Task: estimate the MS-B86bl result for Ir$_{3}$WO$_{8}$ in Immm (remark: doubtful: it includes the strain energy of another functional's geometry).
Answer: energy of formation -0.82 eV per atom

Q: What does DFT (LDA) give for Cd$_{5}$OSe$_{4}$ in I$\bar{4}$m2?
A: The energy of formation is -0.62 eV per atom.

Q: What does RPA@r²SCAN give for GeSiC in Cm?
A: The energy of formation is 0.36 eV per atom.

Task: estimate the r²SCAN+rVV10+SOC result for Li2HfI6 in R-3.
Answer: energy of formation -1.46 eV per atom

Task: estimate the OFR2 result for ZrTiCu$_{4}$In$_{2}$ in P4/mmm.
Answer: energy of formation -0.21 eV per atom

Task: estimate the vdW-DF3-opt1 result for Ti$_{4}$SnPN$_{2}$ in P$\bar{6}$m2.
Answer: energy of formation -1.45 eV per atom

Q: What does PET-OMat-S (machine-learned potential) give for V$_{2}$RhSi$_{2}$ in P4/mbm?
A: The energy of formation is -0.55 eV per atom.

Q: What does DFT-PBEsol give for Sr$_{2}$AgCuO$_{4}$ in C2/m?
A: The energy of formation is -1.64 eV per atom.

Task: estimate the DFT (LDA) result for BaAuZnIn in R3m (remark: doubtful: it includes the strain energy of another functional's geometry).
Answer: energy of formation -0.41 eV per atom

Task: estimate the MACE-MPA-0 (machine-learned potential) result for Mn$_{4}$CoPd in P4/mmm.
Answer: energy of formation 0.01 eV per atom

Task: estimate the r²SCAN-L result for RhPt$_{3}$ in Pmmm.
Answer: energy of formation 0.00 eV per atom

Q: What does r²SCAN+SOC give for Mg$_{2}$Pd$_{3}$Zn in P4/mmm?
A: The energy of formation is -0.67 eV per atom.

Q: What does DFT-r2SCAN give for Ag$_{3}$Cu in Pmm2?
A: The energy of formation is 0.10 eV per atom.

Task: estimate the DFT (LDA) result for BAlNP in Pmc21 (remark: doubtful: it includes the strain energy of another functional's geometry).
Answer: energy of formation -0.53 eV per atom

Q: What does rev-vdW-DF2 give for HfPd$_{2}$Cu in I4/mmm?
A: The energy of formation is -0.66 eV per atom.

Task: estimate the PET-OMat-S (machine-learned potential) result for ordered YTe$_{0.5}$S$_{0.5}$ in R3m.
Answer: energy of formation -1.72 eV per atom

Q: What does DFT-HSE06 give for Ti$_{6}$PtIn in Pm$\bar{3}$ (remark: doubtful: it includes the strain energy of another functional's geometry)?
A: The energy of formation is -0.41 eV per atom.

Q: What does optB88-vdW give for Y$_{3}$PdCu$_{2}$ in P4/mmm?
A: The energy of formation is -0.51 eV per atom.

Task: estimate the PET-OMAD-S (machine-learned potential) result for RbZnLuBr6 in P312.
Answer: energy of formation -1.50 eV per atom

Q: What does DFT (LDA) give for Sc3InGa2N6 in P3m1 (remark: doubtful: it includes the strain energy of another functional's geometry)?
A: The energy of formation is -1.26 eV per atom.

Q: What does DFT (LDA) give for VTe$_{2}$ (vanadium ditelluride) in P6$_{3}$mc (remark: doubtful: it includes the strain energy of another functional's geometry)?
A: The energy of formation is -0.22 eV per atom.

Q: What does DFT (LDA) give for Ta$_{2}$NiAu in P4mm (remark: doubtful: it includes the strain energy of another functional's geometry)?
A: The energy of formation is -0.16 eV per atom.

Task: estimate the DFT-HSE06 result for Na2CaZnF6 in Fm-3m.
Answer: energy of formation -2.98 eV per atom

Q: What does LAK give for ordered Sn$_{0.375}$Si$_{0.625}$ in R3m (remark: doubtful: it includes the strain energy of another functional's geometry)?
A: The energy of formation is 0.27 eV per atom.

Q: What does RPA@r²SCAN give for YGe2TaO8 in I-4m2?
A: The energy of formation is -2.61 eV per atom.

Task: estimate the AM05 result for Pd$_{2}$Cd$_{5}$Au in Cmmm (remark: doubtful: it includes the strain energy of another functional's geometry).
Answer: energy of formation -0.25 eV per atom

Q: What does DFT-r2SCAN give for Al2GeTe in I-42d?
A: The energy of formation is -0.27 eV per atom.

Task: estimate the DFT-r2SCAN result for K2BiO3F in I4mm.
Answer: energy of formation -1.67 eV per atom

Task: estimate the PET-OMAD-S (machine-learned potential) result for NaGaGeSe$_{4}$ in I$\bar{4}$.
Answer: energy of formation -0.57 eV per atom

Q: What does DFT-r2SCAN give for Ag$_{2}$CdGeS$_{4}$ in I$\bar{4}$?
A: The energy of formation is -0.46 eV per atom.

Task: estimate the DFT-r2SCAN result for Ba3Hf3Sb2P4 in P-1.
Answer: energy of formation -1.15 eV per atom

Q: What does DFT-r2SCAN give for MgLaCu2Al in I-4m2?
A: The energy of formation is -0.25 eV per atom.